Calculated properties

Compound & Case & Theory & Remark & Result \\
\hline
gallium zinc oxide (amorphous, 5 Ga per 1 Zn) & O atom (bonded to 3 Ga and 1 Zn; 2.51 Å from the defect) at an O vacancy (charge 0; the missing O was bonded to 3 Ga and 1 Zn; nearest metals Ga at 1.6 Å, Ga at 1.8 Å, Ga at 2.1 Å, Zn at 2.7 Å and Ga at 3.5 Å) & LAK on r²SCAN geometries & such values missed their lab check; a learned potential made the glass & ¹⁷O quadrupole coupling constant (C_Q) 1.74 MHz \\
gallium zinc oxide (amorphous, 1 Ga per 2 Zn) & O atom (bonded to 3 Zn at 1.83 to 1.97 Å), pristine, quenched model 4 & r²SCAN with semicore states & such values missed their lab check; a learned potential made the glass & ¹⁷O quadrupole coupling constant (C_Q) 5.19 MHz \\
amorphous In-Ga-Zn oxide (In:Ga:Zn = 1:2:1) & O atom (bonded to 2 Ga and 1 Zn; to 1 In, 2 Ga and 1 Zn without the defect; 2.36 Å from the defect) at an O vacancy (charge +2; the missing O was bonded to 2 Ga and 1 Zn; nearest metals Ga at 1.9 Å, Zn at 2.3 Å, Ga at 2.6 Å, Zn at 3.2 Å and Zn at 3.2 Å) & HSE06 on r²SCAN geometries & such values missed their lab check; a learned potential made the glass & ¹⁷O quadrupole coupling constant (C_Q) 5.31 MHz \\
amorphous oxide with a metal composition of In:Ga:Zn = 3:1:1 & O atom (bonded to 1 In and 1 Ga; 2.86 Å from the defect) at an O vacancy (charge +2; the missing O was bonded to 4 In; nearest metals In at 2.2 Å, In at 2.5 Å, In at 2.6 Å, In at 2.7 Å and In at 3.1 Å) & HSE06 on r²SCAN geometries & such values missed their lab check; a learned potential made the glass & ¹⁷O quadrupole coupling constant (C_Q) 5.20 MHz \\
amorphous In-Ga-Zn oxide (In:Ga:Zn = 2:3:1) & O atom (bonded to 2 In, 1 Ga and 1 Zn; 3.82 Å from the defect) at interstitial H (charge +1; as a hydroxyl; nearest metals Ga at 2.4 Å, Ga at 2.6 Å, In at 2.7 Å, Ga at 2.8 Å and Ga at 3.0 Å) & LAK on r²SCAN geometries & such values missed their lab check; a learned potential made the glass; the sign means little, as η is near 1 & ¹⁷O quadrupole coupling constant (C_Q) -2.38 MHz \\
amorphous In-Ga oxide (In:Ga = 1:2) & O atom (bonded to 3 Ga at 1.86 to 2.07 Å), defect-free, quenched sample 4 & LAK on r²SCAN geometries & such values missed their lab check; a learned potential made the glass; the sign means little, as η is near 1 & ¹⁷O quadrupole coupling constant (C_Q) -5.22 MHz \\
amorphous In-Ga oxide (In:Ga = 1:1) & O atom (bonded to 1 In and 2 Ga at 1.88 to 2.26 Å) (the lower in coupling of 2 such), defect-free, quenched sample 5 & LAK on r²SCAN geometries & such values missed their lab check; a learned potential made the glass & ¹⁷O quadrupole coupling constant (C_Q) 2.98 MHz \\
gallium zinc oxide (amorphous, 1 Ga per 5 Zn) & O atom (bonded to 4 Zn; 3.15 Å from the defect) at an O vacancy (charge +2; the missing O was bonded to 5 Zn; nearest metals Zn at 2.3 Å, Zn at 2.3 Å, Zn at 2.4 Å, Zn at 2.6 Å and Zn at 2.7 Å) & HSE06 on r²SCAN geometries & such values missed their lab check; a learned potential made the glass; includes a lasting rearrangement of the glass & ¹⁷O quadrupole coupling constant (C_Q) -2.84 MHz \\
amorphous oxide with a metal composition of In:Ga:Zn = 2:1:3 & O atom (bonded to 3 In and 1 Zn; 2.82 Å from the defect) at interstitial H (charge -1; as H on metal; nearest metals In at 1.8 Å, Zn at 2.4 Å, Zn at 2.5 Å, In at 2.8 Å and Zn at 3.0 Å) & HSE06 on r²SCAN geometries & such values missed their lab check; a learned potential made the glass; usually not the lowest form at this charge & ¹⁷O quadrupole coupling constant (C_Q) 2.26 MHz \\
amorphous oxide with a metal composition of In:Ga:Zn = 3:2:1 & O atom (bonded to 2 In and 1 Ga; 3.30 Å from the defect) at an O vacancy holding one H (charge -1; as H on metal; the missing O was bonded to 2 In and 1 Ga; nearest metals Ga at 1.9 Å, In at 2.3 Å, In at 2.3 Å, In at 3.3 Å and In at 3.5 Å) & LAK on r²SCAN geometries & such values missed their lab check; a learned potential made the glass; it may ionize in a larger cell; metals trap two of the electrons, and in HSE06 such forms are almost never as stable as charge +1 & ¹⁷O quadrupole coupling constant (C_Q) -3.67 MHz \\
indium zinc oxide (amorphous, 1 In per 3 Zn) & O atom (bonded to 3 In and 1 Zn at 1.96 to 2.37 Å), pristine, quenched model 6 & r²SCAN with semicore states & such values missed their lab check; a learned potential made the glass & ¹⁷O quadrupole coupling constant (C_Q) 2.91 MHz \\
amorphous In-Ga-Zn oxide (In:Ga:Zn = 1:4:1) & O atom (bonded to 2 Ga and 1 Zn; 3.31 Å from the defect) at an O vacancy holding two H (charge +2; as one H on metal and a hydroxyl; the missing O was bonded to 2 Ga and 1 Zn; nearest metals Ga at 1.9 Å, Ga at 2.2 Å, Zn at 2.6 Å, Ga at 3.0 Å and Ga at 3.6 Å) & HSE06 on r²SCAN geometries & such values missed their lab check; a learned potential made the glass & ¹⁷O quadrupole coupling constant (C_Q) 3.49 MHz \\
indium zinc oxide (amorphous, 5 In per 1 Zn) & O atom (bonded to 4 In at 2.17 to 2.40 Å), pristine, quenched model 3 & LAK on r²SCAN geometries & such values missed their lab check; a learned potential made the glass & ¹⁷O quadrupole coupling constant (C_Q) 3.11 MHz \\
gallium zinc oxide (amorphous, 1 Ga per 1 Zn) & O atom (bonded to 2 Ga and 1 Zn at 1.81 to 1.93 Å), pristine, quenched model 8 & r²SCAN with semicore states & such values missed their lab check; a learned potential made the glass & ¹⁷O quadrupole coupling constant (C_Q) 5.87 MHz \\
amorphous oxide with a metal composition of In:Ga:Zn = 5:1:6 & O atom (bonded to 3 In and 1 Zn; 3.66 Å from the defect) at an O vacancy (charge 0; the missing O was bonded to 1 In, 1 Ga and 2 Zn; nearest metals Ga at 1.4 Å, Zn at 1.6 Å, Zn at 1.7 Å, In at 2.7 Å and Zn at 3.3 Å) & r²SCAN & such values missed their lab check; a learned potential made the glass & ¹⁷O quadrupole coupling constant (C_Q) -1.94 MHz; asymmetry η$_Q$ of the quadrupole coupling tensor 0.56 \\
a-Ga$_2$O$_3$ & O atom (bonded to 3 Ga; 3.68 Å from the defect) at an O vacancy holding one H (charge -1; as H on metal; the missing O was bonded to 3 Ga; nearest metals Ga at 2.0 Å, Ga at 2.0 Å, Ga at 2.6 Å, Ga at 2.7 Å and Ga at 3.0 Å) & LAK on r²SCAN geometries & such values missed their lab check; a learned potential made the glass; metals trap two of the electrons & ¹⁷O quadrupole coupling constant (C_Q) 5.07 MHz \\
amorphous oxide with a metal composition of In:Ga:Zn = 5:1:3 & O atom (neighbours Zn at 2.00 Å (which has 4 O), In at 2.11 Å (5 O), Zn at 2.15 Å (4 O), In at 2.22 Å (5 O); 3.76 Å from the defect) at an O vacancy holding one H (charge -1; as H on metal; the missing O was bonded to 2 In and 2 Zn; nearest metals In at 1.6 Å, In at 2.0 Å, Zn at 2.1 Å, Zn at 3.2 Å and Zn at 3.5 Å) & r²SCAN & such values missed their lab check; a learned potential made the glass; metals trap two of the electrons, and in HSE06 such forms are almost never as stable as charge +1 & ¹⁷O quadrupole coupling constant (C_Q) 2.70 MHz; asymmetry η$_Q$ of the quadrupole coupling tensor 0.86 \\
amorphous oxide with a metal composition of In:Ga:Zn = 1:1:4 & O atom (bonded to 2 Ga and 1 Zn at 1.83 to 1.95 Å), pristine, quenched model 5 & r²SCAN with semicore states & such values missed their lab check; a learned potential made the glass; the sign means little, as η is near 1 & ¹⁷O quadrupole coupling constant (C_Q) -3.77 MHz \\
amorphous oxide with a metal composition of In:Ga:Zn = 2:1:2 & O atom (bonded to 2 Ga and 1 Zn at 1.81 to 1.98 Å), pristine, quenched model 5 & r²SCAN with semicore states & such values missed their lab check; a learned potential made the glass; the sign means little, as η is near 1 & ¹⁷O quadrupole coupling constant (C_Q) -4.54 MHz \\
amorphous In-Zn oxide (In:Zn = 2:1) & O atom (bonded to 4 In; 2.98 Å from the defect) at interstitial H (charge -1; as H on metal; nearest metals In at 1.9 Å, In at 2.0 Å, Zn at 2.9 Å, In at 3.1 Å and In at 3.1 Å) & HSE06 on r²SCAN geometries & such values missed their lab check; a learned potential made the glass; usually not the lowest form at this charge; the sign means little, as η is near 1 & ¹⁷O quadrupole coupling constant (C_Q) 1.88 MHz \\
amorphous oxide with a metal composition of In:Ga:Zn = 4:2:3 & O atom (bonded to 2 In and 1 Ga; 3.28 Å from the defect) at an O vacancy with one H 3.5 Å away (charge -1; as H on metal; the missing O was bonded to 3 In and 1 Zn; the metals nearest to the vacant site are In at 1.9 Å, In at 2.2 Å, In at 2.2 Å, In at 2.4 Å and Zn at 2.9 Å) & r²SCAN & such values missed their lab check; a learned potential made the glass; it may ionize in a larger cell; metals trap two of the electrons, and in HSE06 such forms are almost never as stable as charge +1 & ¹⁷O quadrupole coupling constant (C_Q) 5.18 MHz; asymmetry η$_Q$ of the quadrupole coupling tensor 0.21 \\
indium gallium oxide (amorphous, 2 In per 1 Ga) & O atom (bonded to 3 In; 3.78 Å from the defect) at interstitial H (charge +1; as a hydroxyl; nearest metals In at 2.5 Å, In at 2.5 Å, In at 2.6 Å, In at 2.9 Å and Ga at 3.0 Å) & HSE06 on r²SCAN geometries & such values missed their lab check; a learned potential made the glass & ¹⁷O quadrupole coupling constant (C_Q) 5.08 MHz \\
a-In$_2$O$_3$ & O atom (bonded to 4 In; 3.27 Å from the defect) at an O vacancy (charge 0; the missing O was bonded to 4 In; nearest metals In at 1.9 Å, In at 2.1 Å, In at 2.3 Å, In at 2.8 Å and In at 3.9 Å) & r²SCAN & such values missed their lab check; a learned potential made the glass; the structure isn't a minimum in HSE06; it may ionize in a larger cell & ¹⁷O quadrupole coupling constant (C_Q) -2.48 MHz; asymmetry η$_Q$ of the quadrupole coupling tensor 0.65 \\
indium zinc oxide (amorphous, 1 In per 2 Zn) & O atom (bonded to 1 In and 3 Zn; 3.31 Å from the defect) at an O vacancy holding one H (charge +1; as H on metal; the missing O was bonded to 2 In and 2 Zn; nearest metals Zn at 2.0 Å, In at 2.1 Å, Zn at 2.1 Å, In at 2.5 Å and Zn at 2.9 Å) & HSE06 on r²SCAN geometries & such values missed their lab check; a learned potential made the glass & ¹⁷O quadrupole coupling constant (C_Q) -1.78 MHz \\